DFT results

crystal, space group, system, theory, remark, result
tetragonal Ti2SiSb3, P-4m2, "Cd_{Sb} (9-fold site), site fraction 1/12", DFT-HSE06, "doubtful: the average over energy may be far from the value at the Fermi level itself, and can even change the other way", density of states within about 0.4 eV of the Fermi energy 0.329 states/eV per atom
tetragonal Y2RuCo, P4/mmm, "Fe_{Ru}, site fraction 1/8", DFT-r2SCAN, "doubtful: the run may have ended in a false, metastable or unconverged electronic or spin state", density of states within about 0.4 eV of the Fermi energy 0.788 states/eV per atom; spin polarization near the Fermi level -37.88 %; total magnetization of the cell 6.715 μ_B; highest spin magnetic moment among all atomic sites 2.639 μ_B
tetragonal YC2, I4/mmm, "Se substituting for C, 1 in 16", DFT-HSE06, -, density of states within about 0.4 eV of the Fermi energy 0.196 states/eV per atom
triclinic Hf3Sn2Se5Te5, P1, "neutral V_{Te} (site 3 of 5), 30-atom supercell", TM, -, density of states within about 0.4 eV of the Fermi energy 0.250 states/eV per atom
hexagonal barium disilicide, P6/mmm, "K_{Ba}, site fraction 1/12", DFT-PBEsol, -, density of states within about 0.4 eV of the Fermi energy 0.538 states/eV per atom
MnCu3Al4, P4/mmm, "neutral Mn-on-Cu antisite (next to 8 Al and 6 Cu), 32-atom cell", r2SCAN+rVV10, -, density of states within about 0.4 eV of the Fermi energy 0.297 states/eV per atom; spin polarization near the Fermi level -24.43 %; total magnetization of the cell 13.5 μ_B; highest spin magnetic moment among all atomic sites 3.163 μ_B
BaGa4Al3, P4/mmm, "Zn substituting for Al (8-fold site), 8.33% Zn", DFT-r2SCAN, -, density of states within about 0.4 eV of the Fermi energy 0.263 states/eV per atom
monoclinic La3Pt8Zn, Cm, "neutral V_{Pt} (site 3 of 4), 36-atom supercell", HSE12s, -, density of states within about 0.4 eV of the Fermi energy 0.374 states/eV per atom
A15 Nb3Sn, Pm-3n, "Bi substituting for Sn, 1 in 8", DFT-PBEsol, -, density of states within about 0.4 eV of the Fermi energy 1.130 states/eV per atom
tetragonal cobalt distannide, I4/mcm, "Ti_{Co}, site fraction 1/8", AM05, -, density of states within about 0.4 eV of the Fermi energy 0.627 states/eV per atom
LaPdIn, P31m, "neutral Pd-on-La antisite, 27-atom cell", GAM, -, density of states within about 0.4 eV of the Fermi energy 0.762 states/eV per atom
tetragonal VRuCoGa, P4mm, "neutral v_{Ru}, 32-atom supercell", DFT-r2SCAN, -, density of states within about 0.4 eV of the Fermi energy 0.545 states/eV per atom; spin polarization near the Fermi level 57.85 %; total magnetization of the cell 9.177 μ_B; highest spin magnetic moment among all atomic sites 1.156 μ_B
monoclinic Fe4NiIn2, C2/m, -, DFT-PBEsol, -, density of states within about 0.4 eV of the Fermi energy 0.620 states/eV per atom; spin polarization near the Fermi level -14.36 %; highest spin magnetic moment among all atomic sites 2.410 μ_B
tetragonal Ti5Se4, I4/m, "Fe_{Ti} (12-fold site), site fraction 1/15", DFT-PBEsol, -, density of states within about 0.4 eV of the Fermi energy 0.683 states/eV per atom; spin polarization near the Fermi level 2.09 %; total magnetization of the cell 2.015 μ_B; highest spin magnetic moment among all atomic sites 2.203 μ_B
tetragonal Ag2AuVS4, I-42m, "neutral vanadium antisite on the gold site, 32-atom supercell", DFT-PBEsol, -, density of states within about 0.4 eV of the Fermi energy 0.348 states/eV per atom; spin polarization near the Fermi level 59.51 %; total magnetization of the cell 3.865 μ_B; highest spin magnetic moment among all atomic sites 1.790 μ_B
tetragonal YFe2Ge2, I4/mmm, "Ru_{Fe}, site fraction 1/10", DFT-r2SCAN, -, density of states within about 0.4 eV of the Fermi energy 0.682 states/eV per atom; spin polarization near the Fermi level -32.10 %; total magnetization of the cell 19.79 μ_B; highest spin magnetic moment among all atomic sites 2.367 μ_B